Ga2SSeTe (space group #8), (010) surface plane, 5.8 Å film by r2SCAN+D3(BJ)-ATM+SOC (remark: doubtful: it includes the strain energy of another functional's geometry) => surface energy 0.5 J/m²
Y2Sc5AlN8 (space group #12), carbon incorporated on the nitrogen sublattice (CN) (next to 4 Sc and 2 Y), 1 in 16 by r²SCAN => lattice constant a 10.14 Å, lattice constant b 4.635 Å, lattice constant c 9.161 Å, mean distance from the doped site to its 6 nearest neighbours 2.335 Å, change in volume per atom 0.649 %
TlSe-type InGaTe2 (space group I4/mcm), Ge substituting for Te, 1 in 16 by r²SCAN => substitution energy 2.0 eV
CsCl-type LuCd (space group Pm-3m) by PBEsol => density of states within about 0.2 eV of the Fermi level 0.804 states/eV per atom, mean Fermi velocity 4.590 10⁵ m/s
Mn2Ge (space group #139), (100) surface plane, 8.8 Å film by MACE-MPA-0 (machine-learned potential) => surface energy 1.5 J/m²
beta-magnesium molybdate, copper incorporated on the molybdenum sublattice (CuMo) (site 1 of 2), 1 in 4 by r²SCAN => onset of strong absorption (10 per μm) 1.729 eV, reflectance at 589 nm 13.77 %, refractive index at 589 nm 2.070, extinction coefficient at 589 nm 0.421, refractive index at 193 nm 1.758, extinction coefficient at 193 nm 0.665
Mo3VS3Se5 (space group #156) by PBEsol+DMFT => largest lasting moment of a d shell in the paramagnet 0.554 μB, largest instantaneous moment of a d shell 1.839 μB
BaMgCu (space group P4/nmm), (100) surface, 4.3 Å film by LDA => density of states within about 0.2 eV of the Fermi level 0.911 states/eV per atom
HfTi3C2N2 (space group #99), (110) surface plane, 10.9 Å film by HSE06 (remark: doubtful: it includes the strain energy of another functional's geometry) => surface energy 1.3 J/m²
La2Ir2Pt2P3 (space group #119), (100) surface plane, 8.2 Å film by HISS => calculated band gap 0.0 eV
A15 niobium-germanium (space group #223), lithium incorporated on the niobium sublattice (LiNb), 1 in 24 by SOGGA => substitution energy 0.8 eV
InGa5Al2As8 (space group #5) by r²SCAN => mean electron mass 0.08 electron masses
KZn4P3 (space group #166), (11-20) surface plane, 6.0 Å film by LDA => ionization potential 4.5 eV
SrRuPb2O6 (space group #14) by mBEEF (remark: doubtful: it includes the strain energy of another functional's geometry) => energy of formation -1.6 eV per atom
beta-tungsten, substitutional cadmium (CdW) (14-fold site), 1 in 32 by PET-OMAD-S (machine-learned potential) => substitution energy 2.8 eV
Sr3BiS4 (space group #139) by MS0 (remark: doubtful: it includes the strain energy of another functional's geometry) => energy of formation -1.7 eV per atom